Calculated properties

At the r2SCAN+rVV10 level, the reaction HfCp(NMe2)3 → C11H22HfN3* + H* (by C-H scission; HfCp(NMe2)3 = (cyclopentadienyl)tris(dimethylamido)hafnium) at a full inhibitor layer of acetic acid (bound by AcOH → C2H3O2* + ½ H2; 6.7 per nm²) on clean Cu(111) surface (1.48 nm² of surface per supercell) (remark: not checked against measurements; the inhibitors move aside, over an unknown barrier) shows a transition-state energy referenced to the reactants at infinite separation of 1.72 eV, an activation barrier relative to the adsorbed state of 2.28 eV and a shift of the transition-state energy by the inhibitor, inhibited less uninhibited surface, each at its best site of 2.36 eV.
According to HSE06-D3(BJ)//r2SCAN+rVV10, the reaction O-H* + MoO2Cl2 → O-MoO2Cl* + HCl at a full inhibitor layer of iodoethane (bound by EtI + H* → C2H5* + HI; 4.5 per nm²), less one molecule per cell, on amorphous Al2O3 with 7.2 OH per nm² (1.11 nm² cell) (remark: not checked against measurements; one patch of a glass that a learned potential made; the slab has a lower form) has a transition-state energy referenced to the reactants at infinite separation of -0.43 eV, an activation barrier relative to the adsorbed state of 0.79 eV, an adsorbed-product state energy with respect to the isolated reactants of -0.93 eV and a reaction energy between isolated reactants and isolated products of -0.61 eV.
At the rev-vdW-DF2//r2SCAN+rVV10 level, the reaction WCl5 → WCl4* + Cl* at a full inhibitor layer of acetic acid (bound by AcOH → C2H3O2* + ½ H2; 5.6 per nm²) on bare TiN(100) (1.78 nm² cell) (remark: not checked against measurements; a higher saddle may lie on the way) shows a transition-state energy referenced to the reactants at infinite separation of 1.85 eV and a shift of the transition-state energy by the inhibitor, inhibited less uninhibited surface, each at its best site of 6.10 eV.
According to ωB97M-V//r2SCAN+rVV10, the reaction Hf(NMe2)4 → HfC8H24N4(H)* (in which the surface's O-H bond parts, with what it took from the surface in brackets; Hf(NMe2)4 = tetrakis(dimethylamido)hafnium) at a full inhibitor layer of (dimethylamino)trimethylsilane (bound by SiMe3(NMe2) + H* → SiC3H9* + C2H7N; 2.5 per nm²), less one molecule per cell, on amorphous HfO2 with 6.7 OH per 100 Å² of surface (1.19 nm² of surface per supercell) (remark: not checked against measurements; from a constrained structure, not a true saddle; one patch of a glass that a learned potential made) has a transition-state energy referenced to the reactants at infinite separation of -0.93 eV, an activation barrier relative to the adsorbed state of 0.21 eV and a shift of the transition-state energy by the inhibitor, inhibited less uninhibited surface, each at its best site of 1.71 eV.